[r2SCAN] (010) Ir5Ti surface [Cmmm], 11.6 Å film: avg. NN distance rNN = 2.645 Å, slab thickness between the outermost nuclei = 9.474 Å, shortest interatomic contact = 2.600 Å
[HSE06] gamma′-Ni3Al [Pm-3m], (311) surface, 6.4 Å film: calculated energy band gap = 0.00 eV [experiment: bulk Ni3Al (Cu3Au type, Pm-3m): band gap = 0 eV (a metal, no gap)]
[PBEsol] GaCuO2 [Pna2_1], point defect Pb_{Ga}, 1 in 8: total spin magnetic moment of the cell = 1 Bohr magnetons, maximum local spin moment = 0.226 Bohr magnetons
[HSE06] In7Ir2Ca [I4/mmm] (remark: doubtful: it includes the strain energy of another functional's geometry): formation energy = -0.33 eV/atom
[v2-sregTM] Fe2NiAl3 [P4/mmm], Pb substituting for Al (next to 6 Al and 8 Fe), 1 in 12: density of states N(E) averaged over approximately EF ± 0.4 eV = 0.794 states/eV per atom, spin polarization around the Fermi energy = -20.56 %, maximum local spin moment = 0.185 Bohr magnetons
[PBEsol] (101) IrRu2Si3 surface [P4/mmm], 11.2 Å film: density of states N(E) averaged over approximately EF ± 0.2 eV = 0.340 states/eV per atom
[HSE06] (001) Sc5CN4 surface [I4/m], 9.0 Å film: density of states N(E) averaged over approximately EF ± 0.2 eV = 0.374 states/eV per atom
[PET-OMAD-S (machine-learned potential)] BeZnCuGaSe4 [I-4]: isotropic shear modulus μ (Hill approximation) = 33.33 GPa, isotropic Young's modulus in the Voigt–Reuss–Hill (VRH) scheme = 85.95 GPa, frequency of the highest optical mode at Γ in the computed cell = 477.4 cm⁻¹, energy of mixing ΔE_mix (reference states: Be2CuGaSe4 and Zn2CuGaSe4, both in space group I-42m) = -1.839 meV per atom, Poisson's ratio (Hill) = 0.289, longitudinal wave velocity of the polycrystalline aggregate = 4.594 km s⁻¹
[MS0] CdCaBaPAs [Cmc2_1]: formation energy = -1.05 eV/atom
[HSE06] (110) La2MgO4 surface [Cmce], 12.5 Å film: avg. NN distance rNN = 2.141 Å, slab thickness between the outermost nuclei = 12.00 Å, shortest interatomic contact = 1.967 Å
[r2SCAN+D3(BJ)] TaHf3VS10 [P3m1], neutral point defect Hf_{i}, 45-atom cell, from the pure elements: formation energy E_f = -1.40 eV
[r2SCAN+D3(BJ)-ATM] ZnCdSiO4 [Cm], point defect Sb_{Zn} (3-fold site), 1 in 4: substitution energy = 2.06 eV
[PBEsol] ordered Mo0.5W0.5Ru2Ni2 [Amm2]: volume = 12.6 Å3/atom
[r2SCAN] (110) NbTa2ZrN4 surface [P4mm], 11.0 Å film: work function = 2.62 eV
[r2SCAN] (110) Sn4AuSb surface [C2/c], 11.4 Å film (remark: doubtful: it includes the strain energy of another functional's geometry): surface energy = 0.31 J/m2
[MACE-MPA-0 (machine-learned potential)] Ni4ScMg3 [P4/mmm]: min. optical phonon freq. at Γ (imag. as negative) = 84.07 cm⁻¹
[BEEF-vdW] (010) ZnTe surface [Pmmn], 13.2 Å film: ionisation energy = 5.32 eV [experiment: ZnTe (phase not stated): ionisation energy = 5.76 eV (photothreshold)]
[PBEsol+DMFT] CrAgO3F [C2/m]: maximum long-time d-shell magnetic moment in the paramagnetic phase = 0.000 Bohr magnetons, maximum equal-time d-shell moment = 1.694 Bohr magnetons
[HSE06] (11-20) KNCO surface [R3m], 8.3 Å film: avg. NN distance rNN = 1.574 Å, slab thickness between the outermost nuclei = 6.231 Å, shortest interatomic contact = 1.180 Å
[r2SCAN+rVV10] MnCaF6 [R-3], point defect Sn_{Ca}, 1 in 4: substitution energy = 4.32 eV
[optB88-vdW] BiCu2YO2Se2 [P4mm], point defect Br_{Se} (site 1 of 2), 1 in 8 (remark: doubtful: it includes the strain energy of another functional's geometry): substitution energy = 0.37 eV
[PBEsol] ordered AlAs0.125Sb0.875 [P3m1], point defect Se_{Sb} (site 2 of 7), 1 in 21: calculated maximum gap around the Fermi energy = 0.360 eV, calculated energy separation between the highest filled and lowest empty states = 0.000 eV
[PET-OMat-S (machine-learned potential)] Nb2Zr4C3N3 [C2/m], point defect Bi_{Zr}, 1 in 12: substitution energy = 7.26 eV
[PET-OMat-S (machine-learned potential)] WTa10 [C2/m]: volume = 18.0 Å3/atom
[PBEsol] Tl3AgTe2 [P2_1/c], point defect Hg_{Tl} (12-fold site), 1 in 12: substitution energy = 0.74 eV
[HSE06] SnCd12Si11P18As6 [P1]: unit-cell parameter a = 10.56 Å, b-axis length = 10.56 Å, unit cell dimension c = 11.58 Å
[HISS] Mn7Zr6 [R-3m]: density of states N(E) averaged over approximately EF ± 0.4 eV = 0.530 states/eV per atom
[SOGGA] Hf3Zr2C2N3 [I4mm], (110) surface, 6.8 Å film: work function = 2.72 eV
[r2SCAN] (001) FeGeO3 clinopyroxene surface, 10.0 Å film: ionisation energy = 4.61 eV
[optB88-vdW] Ga6PAs2Sb3 [Cm], neutral Sb-on-As antisite (site 2 of 2), 36-atom cell, from the pure elements (remark: doubtful: it includes the strain energy of another functional's geometry): formation energy E_f = 0.78 eV
[r2SCAN] CuNiSc [Cmcm]: formation energy = -0.37 eV/atom
[PBEsol+SOC] spinel In2CdO4 [Fd-3m], point defect Cu_{In}, 1 in 8: total spin magnetic moment of the cell = 1.997 Bohr magnetons, maximum local spin moment = 0.863 Bohr magnetons, highest atom-resolved orbital moment mL in absolute value = 0.082 Bohr magnetons